{"formula": "Mg3MnAu4", "sg": "No. 123", "xc": "r²SCAN", "Mn 3d electron count per atom (filled states)": 5.5, "manganese 3d band centre (filled states only, Fermi level at zero) [eV]": -3.51, "Au 5d electron count per atom (filled states)": 9.8, "gold 5d band centre (filled states only, Fermi level at zero) [eV]": -5.10}
{"formula": "ZrPd3Ge2", "sg": "No. 26", "xc": "r²SCAN", "Ge 4p electron count per atom (filled states)": 2.9, "germanium 4p band centre (filled states only, Fermi level at zero) [eV]": -3.76}
{"formula": "RbPbLaCl6", "sg": "P-31c", "xc": "r2SCAN+rVV10", "Rb 4p electron count per atom (filled states)": 6.0, "rubidium 4p band centre (filled states only, valence band top at zero) [eV]": -8.59, "Pb 6s electron count per atom (filled states)": 2.0, "lead 6s band centre (filled states only, valence band top at zero) [eV]": -5.40, "Pb 6p electron count per atom (filled states)": 1.2, "La 5d electron count per atom (filled states)": 1.5}
{"formula": "Ca2RhCuGa", "sg": "No. 44", "xc": "r²SCAN", "Rh 4d electron count per atom (filled states)": 8.7, "rhodium 4d band centre (filled states only, Fermi level at zero) [eV]": -2.18, "Cu 3d electron count per atom (filled states)": 9.8, "copper 3d band centre (filled states only, Fermi level at zero) [eV]": -3.18, "Ga 4s electron count per atom (filled states)": 1.5, "gallium 4s band centre (filled states only, Fermi level at zero) [eV]": -6.49}